buckled-dimer p(2×2) phase of the clean (100) face of germanium, PCl3 adsorbed, 1.28 nm² supercell; transition-state theory on rev-vdW-DF2//r2SCAN+rVV10 (remark: this method missed its lab check on desorption); Arrhenius activation energy E_a,des for desorption of the intact molecule, T = 250 °C: 0.60 eV; log10 of the molecular desorption rate constant in s⁻¹ at 150 °C: 9.5; log10 of the molecular desorption rate constant in s⁻¹ at 250 °C: 10.9; log10 of the molecular desorption rate constant in s⁻¹ at 350 °C: 11.8; log10 of the molecular desorption rate constant in s⁻¹ at 450 °C: 12.4
amorphous Al₂O₃ with 7.2 OH/nm², bis(tert-butylimido)bis(dimethylamido)molybdenum adsorbed on a full inhibitor layer of butylphosphonic acid (bound by BuPO3H2 + OH* → PC4H10O3* + H2O; 5.4 per nm²), less one molecule per cell,, 1.11 nm² supercell; transition-state theory on HSE06-D3(BJ)//r2SCAN+rVV10 (remark: not checked against measurements; crowded by its periodic images; one patch of a glass that a learned potential made; the reference layer relaxed to a lower form; the slab has a lower form; with estimated vibrations); Arrhenius activation energy E_a,des for desorption of the intact molecule, T = 250 °C: 0.77 eV; log10 of the molecular desorption rate constant in s⁻¹ at 150 °C: 10.5; log10 of the molecular desorption rate constant in s⁻¹ at 250 °C: 12.3
gas-phase electron-impact dissociative ionization e + FeF₂(CO) → FeF₂⁺ + CO + 2e; PBE0-D3(BJ)//ωB97X-D3(BJ) (remark: not checked against measurements); thermochemical threshold at 0 K: 11.23 eV
MoBe₁₂ (#139), r2SCAN-relaxed structure; LAK; ρλ along the a axis at constant λ: 26.8 ×10⁻¹⁶ Ω m²; ρ₀λ product along c (constant mean free path approximation): 16.6 ×10⁻¹⁶ Ω m²; constant-mean-free-path ρλ (harmonic mean over the three principal axes): 22.2 ×10⁻¹⁶ Ω m²
WSi2 (I4/mmm), free-standing 1.14 nm thick (110) film, 5 atomic layers; RPBE on rescaled r2SCAN geometries (remark: this method missed its lab check on elements' work functions); work function: 4.15 eV
Ti(CH3CH(CH3)O)4 adsorbed on N/Ti-terminated TiN(100); rev-vdW-DF2 (remark: this method missed its lab check); binding energy to the surface (negative if bound): -3.91 eV; formation energy w.r.t. Ti(s) + CH₄(g) + H₂O(g) + H₂(g): 0.33 eV
β-ZrF4(100), ligand transfer F* + AlCl(CH3)2 → Cl* + AlF(CH3)2, which hands Cl to a top Zr atom (originally bonded to 6 F), 1.54 nm² cell; HSE06-D3(BJ)//r2SCAN+rVV10 (remark: not checked against measurements); adsorption energy E_ads prior to reaction, with negative values for exothermic adsorption: -1.70 eV; ΔE_rxn (separated reactants → separated products): 0.03 eV; ΔE_rxn (separated reactants → adsorbed products, before desorption): -1.61 eV; E_des of the gaseous product: 1.64 eV
polar Pca2₁ ZrO₂ containing Tm on 12.5% of cation sites together with compensating O-site vacancies on 3.12% of O sites, fully relaxed, one Zr₂₈Tm₄O₆₂ special quasirandom structure (SQS), single-domain, x_1 along the long axis and x_3 along P, with P referenced to fluorite; r2SCAN+rVV10 (remark: not checked against measurements); piezo coefficient d31: 1.8 pm/V; piezo coefficient d32: -2.9 pm/V; piezo coefficient d15: 2.3 pm/V; piezo coefficient d24: 15.0 pm/V